Crystal & Symmetry & Case & Functional & Remark & Result \\
\hline
pyrite-type PdN2 & Pa-3 & As substituting for Pd, 25% As & optPBE-vdW & doubtful: a missing or small moment may come from starting with too little spin, or none & theoretical electronic gap between occupied and empty levels 0.000 eV \\
ordered Pb3SnSe1.5Te2.5 & Amm2, #38 & neutral Pb self-interstitial (Pb(i)), 32-atom simulation cell & HSEsol & - & theoretical electronic gap between occupied and empty levels 0.000 eV \\
β-CuGaO2 & - & - & LDA & - & theoretical electronic gap between occupied and empty levels 0.178 eV \\
As4In7PSb2 & R3m, #160 & neutral antisite As on the In sublattice (As(In)) (site 3 of 7), 42-atom simulation cell & r2SCAN & - & theoretical electronic gap between occupied and empty levels 0.058 eV \\
HfZrSe3Te & Pm & neutral Hf interstitial, 24-atom cell & r2SCAN+rVV10 & - & theoretical electronic gap between occupied and empty levels 0.000 eV \\
TaP & I41md & - & r2SCAN-L & - & theoretical electronic gap between occupied and empty levels 0.000 eV \\
AsBa2BiCd & Cmc21, #36 & Si incorporated on the As sublattice (Si(As)), substituted fraction x = 1/6 & SG4 & - & theoretical electronic gap between occupied and empty levels 0.000 eV \\
ordered Hf0.75Zr0.25S1.75Se0.25 & P3m1, #156 & neutral S monovacancy (V(S)) (site 3 of 7), 36-atom simulation cell & DD-RSH-CAM & - & theoretical electronic gap between occupied and empty levels 0.000 eV \\
BaFe2P2O8 & R-3 & Ge substituting for P, 1 in 8 & PBEsol & - & theoretical electronic gap between occupied and empty levels 0.000 eV \\
CdSe2Sn & P-1, #2 & neutral Sn monovacancy (V(Sn)) (site 1 of 2), 24-atom simulation cell & r2SCAN & - & theoretical electronic gap between occupied and empty levels 0.000 eV \\
Al5As6In & C2, #5 & neutral antisite As on the In sublattice (As(In)), 48-atom simulation cell & PBEsol & - & theoretical electronic gap between occupied and empty levels 0.566 eV \\
Cs2GeP2 & Ibam, #72 & neutral P monovacancy (V(P)), 30-atom simulation cell & PBEsol & - & theoretical electronic gap between occupied and empty levels 0.132 eV \\
Rb3KS2 & P-4m2 & P substituting for S, 1 in 8 & HSE06 & - & theoretical electronic gap between occupied and empty levels 1.354 eV; cell spin magnetic moment 1 μB; maximum local spin moment 0.743 μB \\
ordered In0.625Al0.375As0.5Sb0.5 & R3m, #160 & - & HSE06 & - & theoretical electronic gap between occupied and empty levels 0.121 eV \\
AlAs6In6P & Imm2, #44 & neutral P self-interstitial (P(i)), 28-atom simulation cell & HSE06 & - & theoretical electronic gap between occupied and empty levels 0.000 eV \\
GeSi3 & Pmm2 & - & GFN1-xTB (tight binding) & - & theoretical electronic gap between occupied and empty levels 0.120 eV \\
Ga8N5P3 & P3m1, #156 & - & LDA & - & theoretical electronic gap between occupied and empty levels 0.000 eV \\
Pb3S3Sn2Te2 & Cm, #8 & neutral Sn monovacancy (V(Sn)) (next to 4 S and 2 Te), 30-atom simulation cell & PBEsol & - & theoretical electronic gap between occupied and empty levels 0.051 eV \\
F6NaSrV & P312, #149 & neutral F monovacancy (v(F)), 27-atom simulation cell & HSE06 & - & theoretical electronic gap between occupied and empty levels 0.292 eV; cell spin magnetic moment 7 μB; maximum local spin moment 2.299 μB \\
Ga3AlAs3Sb & R3m & neutral Sb-on-As antisite (site 2 of 6), 48-atom cell & GAM & - & theoretical electronic gap between occupied and empty levels 0.000 eV \\
Al2As2GaP & P3m1, #156 & S incorporated on the P sublattice (S(P)) (next to 1 Al and 3 Ga), substituted fraction x = 1/8 & HSE06 & - & theoretical electronic gap between occupied and empty levels 0.000 eV \\
In2Ga5Sb7 & I-4m2 & Cd substituting for Ga (site 1 of 3), 1 in 10 & HSE06 & - & theoretical electronic gap between occupied and empty levels 0.000 eV \\
NbGaF6 & R-3 & V substituting for Nb, 1 in 4 & HSE06 & - & theoretical electronic gap between occupied and empty levels 2.116 eV \\
AgIn3Sb2Te2 & P-4m2, #115 & Al incorporated on the In sublattice (Al(In)) (next to 2 Sb and 2 Te), substituted fraction x = 1/12 & LDA & - & theoretical electronic gap between occupied and empty levels 0.019 eV \\